Computed values

Compound  Space group  Theory  Remark  Result  experiment
Mg7W3Mo3(OH)2N12  P3m1  r2SCAN+rVV10  -  net spin moment 0.00 Bohr magnetons per atom  -
Ba2Nb7O8Se2  I4/mmm  r2SCAN  -  bulk modulus K 120 GPa  -
Rh6In3AsS4  P2  HSE06  -  net spin moment 0.00 Bohr magnetons per atom  -
Co6Ge2B  Amm2  r2SCAN  -  net spin moment 0.00 Bohr magnetons per atom  -
Mn2Pt5Cu  Cmmm  r2SCAN  -  elastic shear modulus 84 GPa; E-modulus 222 GPa  -
ordered TlGa0.5Al0.5Te2  I-42m  HSE06  -  computed energy band gap 0.97 eV  -
Ba3PtO4  I4/mmm  HSE06  -  computed energy band gap 3.05 eV  -
CsSc3Zr4N8  R-3m  r2SCAN+rVV10  -  net spin moment 0.00 Bohr magnetons per atom  -
La3Si6N11  P4bm  HSE06  -  computed smallest direct gap 4.28 eV; computed fundamental gap including spin–orbit effects 4.28 eV  -
NaTi3N4  R-3m  r2SCAN  -  net spin moment 0.00 Bohr magnetons per atom  -
TiNb2Se6  P-3m1  r2SCAN+rVV10  the magnetic order is undecided  net spin moment 0.19 Bohr magnetons per atom  -
LiBiO3  R-3  HSE06  -  computed energy band gap 2.67 eV  LiBiO3 (Pccn): optical gap = 1.7 eV (diffuse reflectance)